Simulation summary

Ta2Mn3Al (Cmmm), +1.2% biaxial strain in the (001) plane
functional: MACE-MPA-0 (machine-learned potential)
cell volume per atom: 14.1 Å³/atom

AlCo3Ru3 (R3m, No. 160), -3.6% uniaxial strain along [0001], other dimensions held
functional: r2SCAN
remark: not the ground state
net magnetic moment μ: 1.11 μB per atom

Al5Co2Ni2Rh (P4mm, No. 99)
functional: LDA
remark: doubtful: it includes the strain energy of another functional's geometry
enthalpy of formation: -0.74 eV/atom

ordered In0.6Sc0.4N (C2/m, No. 12), +3% uniaxial strain along [001], other dimensions held
functional: LDA
directionally averaged hole effective mass (harmonic mean): 0.459 m_e